DFT results

crystal, theory, remark, ΔrE for separately adsorbed species [eV]
elementary step OC(O)CFO* + * → OC(O)CO* + F* on Cu(111), rev-vdW-DF2, not checked against measurements, 0.54